First-principles data

At the r2SCAN level, Ba2PtSn2 (C2/m) shows a per-atom electron population of the occupied Ba(5p) states of 6.0, a barium 5p band centre (filled states only, Fermi level at zero) of -13.95 eV, a per-atom electron population of the occupied Pt(5d) states of 9.2, a platinum 5d band centre (filled states only, Fermi level at zero) of -3.08 eV, a per-atom electron population of the occupied Sn(5s) states of 1.6 and a tin 5s band centre (filled states only, Fermi level at zero) of -7.12 eV.
According to r2SCAN, Ti<sub>2</sub>Ta<sub>3</sub>Si<sub>4</sub> (P2<sub>1</sub>/c, no. 14) has a per-atom electron population of the occupied Ti(3d) states of 3.0, a titanium 3d band centre (filled states only, Fermi level at zero) of -2.20 eV, a per-atom electron population of the occupied Ta(5d) states of 4.3, a tantalum 5d band centre (filled states only, Fermi level at zero) of -3.16 eV, a per-atom electron population of the occupied Si(3p) states of 2.9 and a silicon 3p band centre (filled states only, Fermi level at zero) of -4.17 eV.
According to r2SCAN, PrPm<sub>5</sub>N<sub>6</sub> (C2/m, no. 12) has a per-atom electron population of the occupied Pr(5d) states of 1.5, an occupied Pr 5d band center relative to the valence band maximum of -1.78 eV, a per-atom electron population of the occupied Pm(5d) states of 1.5, an occupied Pm 5d band center relative to the valence band maximum of -1.76 eV, a per-atom electron population of the occupied N(2p) states of 4.1 and an occupied N 2p band center relative to the valence band maximum of -1.55 eV.
At the r2SCAN level, Sc<sub>2</sub>Ni<sub>9</sub>Sn (P4/mmm, no. 123) shows a per-atom electron population of the occupied Sn(5p) states of 3.0 and a tin 5p band centre (filled states only, Fermi level at zero) of -4.60 eV.
At the r2SCAN level, CoRh2Pt6 (Fmmm) shows a per-atom electron population of the occupied Co(3d) states of 7.5, a cobalt 3d band centre (filled states only, Fermi level at zero) of -2.98 eV, a per-atom electron population of the occupied Rh(4d) states of 8.2, a rhodium 4d band centre (filled states only, Fermi level at zero) of -2.94 eV, a per-atom electron population of the occupied Pt(5d) states of 8.9 and a platinum 5d band centre (filled states only, Fermi level at zero) of -3.56 eV.
According to r2SCAN+U, Ac<sub>4</sub>Ti<sub>4</sub>O<sub>11</sub> (Pm, no. 6) has a per-atom electron population of the occupied Ac(6d) states of 1.2, an occupied Ac 6d band center relative to the valence band maximum of -5.49 eV, a per-atom electron population of the occupied Ac(5f) states of 0.4, an occupied Ac 5f band center relative to the valence band maximum of -5.32 eV, a per-atom electron population of the occupied Ti(3d) states of 2.2 and an occupied Ti 3d band center relative to the valence band maximum of -4.05 eV.
At the r2SCAN level, Rh2PtSn (P4/mmm) shows a per-atom electron population of the occupied Sn(5p) states of 2.5 and a tin 5p band centre (filled states only, Fermi level at zero) of -4.58 eV.
According to r2SCAN, LiBiZnF<sub>6</sub> (P-31c, no. 163) has a per-atom electron population of the occupied Bi(6s) states of 1.9, an occupied Bi 6s band center relative to the valence band maximum of -7.42 eV, a per-atom electron population of the occupied Bi(6p) states of 0.9, an occupied Bi 6p band center relative to the valence band maximum of -4.33 eV, a per-atom electron population of the occupied Zn(3d) states of 10 and an occupied Zn 3d band center relative to the valence band maximum of -3.36 eV.
At the r2SCAN level, K2CdP2O7 (C2/c) shows a per-atom electron population of the occupied K(3p) states of 6.0, an occupied K 3p band center relative to the valence band maximum of -11.31 eV, a per-atom electron population of the occupied Cd(4d) states of 10, an occupied Cd 4d band center relative to the valence band maximum of -5.79 eV, a per-atom electron population of the occupied P(3p) states of 1.1 and an occupied P 3p band center relative to the valence band maximum of -4.89 eV.
According to r2SCAN, Zr<sub>2</sub>CrIn (P4/mmm, no. 123) has a per-atom electron population of the occupied In(5p) states of 2.4 and an indium 5p band centre (filled states only, Fermi level at zero) of -2.61 eV.
According to r2SCAN+rVV10, Rb<sub>2</sub>LiHgBr<sub>5</sub> (Cmc2<sub>1</sub>, no. 36) has a per-atom electron population of the occupied Rb(4p) states of 6.0, an occupied Rb 4p band center relative to the valence band maximum of -8.93 eV, a per-atom electron population of the occupied Hg(5d) states of 10, an occupied Hg 5d band center relative to the valence band maximum of -5.34 eV, a per-atom electron population of the occupied Br(4p) states of 5.7 and an occupied Br 4p band center relative to the valence band maximum of -1.05 eV.
At the r2SCAN level, Lu<sub>2</sub>Co<sub>2</sub>Al (Immm, no. 71) shows a per-atom electron population of the occupied Al(3p) states of 2.4 and an aluminum 3p band centre (filled states only, Fermi level at zero) of -2.80 eV.
According to r2SCAN+rVV10, C<sub>16</sub>H<sub>12</sub>HgN<sub>6</sub>O<sub>4</sub> (P-1, no. 2) has a per-atom electron population of the occupied Hg(5d) states of 9.9, an occupied Hg 5d band center relative to the valence band maximum of -5.09 eV, a per-atom electron population of the occupied C(2p) states of 2.8, an occupied C 2p band center relative to the valence band maximum of -5.06 eV, a per-atom electron population of the occupied O(2p) states of 4.5 and an occupied O 2p band center relative to the valence band maximum of -3.99 eV.
According to r2SCAN, Ca<sub>3</sub>MgGa<sub>2</sub> (P4/mmm, no. 123) has a per-atom electron population of the occupied Ga(4s) states of 1.6, a gallium 4s band centre (filled states only, Fermi level at zero) of -5.83 eV, a per-atom electron population of the occupied Ga(4p) states of 2.9 and a gallium 4p band centre (filled states only, Fermi level at zero) of -1.41 eV.
According to r2SCAN, Co<sub>3</sub>Zn<sub>5</sub> (Cmmm, no. 65) has a per-atom electron population of the occupied Co(3d) states of 8.0, a cobalt 3d band centre (filled states only, Fermi level at zero) of -2.42 eV, a per-atom electron population of the occupied Zn(3d) states of 10 and a zinc 3d band centre (filled states only, Fermi level at zero) of -7.82 eV.
At the r2SCAN level, In (Cmcm) shows a per-atom electron population of the occupied In(5s) states of 1.3, an indium 5s band centre (filled states only, Fermi level at zero) of -4.61 eV, a per-atom electron population of the occupied In(5p) states of 1.7 and an indium 5p band centre (filled states only, Fermi level at zero) of -3.47 eV.
According to r2SCAN, CoGaGe (P4/nmm, no. 129) has a per-atom electron population of the occupied Ge(4s) states of 1.3, a germanium 4s band centre (filled states only, Fermi level at zero) of -9.21 eV, a per-atom electron population of the occupied Ge(4p) states of 2.8 and a germanium 4p band centre (filled states only, Fermi level at zero) of -4.14 eV.
According to r2SCAN+rVV10, Li<sub>3</sub>Y<sub>3</sub>ZrTe<sub>8</sub> (R-3m, no. 166) has a per-atom electron population of the occupied Y(4d) states of 1.9, a per-atom electron population of the occupied Zr(4d) states of 2.6, a per-atom electron population of the occupied Te(5s) states of 1.7, an occupied Te 5s band center relative to the valence band maximum of -10.55 eV, a per-atom electron population of the occupied Te(5p) states of 4.7 and an occupied Te 5p band center relative to the valence band maximum of -2.14 eV.
According to r2SCAN, CaLaPd<sub>4</sub>Si<sub>4</sub> (P4/mmm, no. 123) has a per-atom electron population of the occupied Si(3p) states of 3.0 and a silicon 3p band centre (filled states only, Fermi level at zero) of -3.39 eV.
At the r2SCAN+rVV10 level, CsHgInBr4 (C2/m) shows a per-atom electron population of the occupied In(5p) states of 1.5, a per-atom electron population of the occupied Br(4p) states of 5.4 and an occupied Br 4p band center relative to the valence band maximum of -2.46 eV.
At the r2SCAN level, AuIn (Pnma) shows a per-atom electron population of the occupied Au(5d) states of 9.6, a gold 5d band centre (filled states only, Fermi level at zero) of -5.05 eV, a per-atom electron population of the occupied In(5s) states of 1.3, an indium 5s band centre (filled states only, Fermi level at zero) of -5.47 eV, a per-atom electron population of the occupied In(5p) states of 2.0 and an indium 5p band centre (filled states only, Fermi level at zero) of -3.86 eV.
According to r2SCAN, Ba<sub>2</sub>PtAu<sub>3</sub>Ga<sub>4</sub> (P-4m2, no. 115) has a per-atom electron population of the occupied Ba(5p) states of 6.0, a barium 5p band centre (filled states only, Fermi level at zero) of -13.49 eV, a per-atom electron population of the occupied Pt(5d) states of 9.1, a platinum 5d band centre (filled states only, Fermi level at zero) of -3.12 eV, a per-atom electron population of the occupied Au(5d) states of 9.6 and a gold 5d band centre (filled states only, Fermi level at zero) of -4.99 eV.
At the r2SCAN+rVV10 level, La<sub>3</sub>Sb<sub>2</sub>S (Immm, no. 71) shows a per-atom electron population of the occupied La(5d) states of 2.0, a per-atom electron population of the occupied La(4f) states of 0.2, a lanthanum 4f band centre (filled states only, Fermi level at zero) of -2.03 eV, a per-atom electron population of the occupied Sb(5s) states of 1.5, an antimony 5s band centre (filled states only, Fermi level at zero) of -9.15 eV and a per-atom electron population of the occupied Sb(5p) states of 3.7.
At the r2SCAN level, Sr<sub>4</sub>YIn<sub>5</sub> (P4/mmm, no. 123) shows a per-atom electron population of the occupied Y(4d) states of 2.0, an yttrium 4d band centre (filled states only, Fermi level at zero) of -1.96 eV, a per-atom electron population of the occupied In(5s) states of 1.5, an indium 5s band centre (filled states only, Fermi level at zero) of -5.27 eV, a per-atom electron population of the occupied In(5p) states of 2.6 and an indium 5p band centre (filled states only, Fermi level at zero) of -1.39 eV.